NbCuSe2 (P63mc)
functional: PET-OMat-S (machine-learned potential)
volume per atom: 19 Å³ per atom

PbCd2S3 (Imm2)
functional: mBJ
remark: doubtful
hole eff. mass (directional harmonic avg.): 1.769 m0

HfScPdAu₃ (Imm2, no. 44)
functional: r2SCAN+SOC
calculated band gap: 0.0 eV

InPO₂S₂ (P1, no. 1)
functional: HSE06+BSE
binding energy Eb of the lowest-energy direct exciton: 1.039 eV
EX (lowest bright state): 3.050 eV
n(589 nm) with excitonic effects: 2.117